Task: estimate the PBE+D3(BJ) result for trigonal BiSb5Te6 (space group P3m1).
Answer: atomic volume 31.5 Å³ per atom

Q: What does DFT (PBEsol) give for cubic RuTi2 (space group Fm-3m)?
A: The density is 6.248 g/cm³, the mean distance to the closest neighbouring atom is 2.571 angstrom, the length of lattice vector a is 5.937 angstrom and the mean distance between the ruthenium site and the 8 closest atoms is 2.571 angstrom.

Task: estimate the DFT (PBE) result for tetragonal ordered Hf0.8Zr0.2C (space group I4/mmm) (+1.5% biaxial strain in the (001) plane).
Answer: atomic volume 13.0 Å³ per atom

Task: estimate the HSE06@PBE result for orthorhombic bismuth antimonate (space group Cmmm) (+1.6% uniaxial strain along [001]).
Answer: theoretical minimum vertical band gap 3.147 eV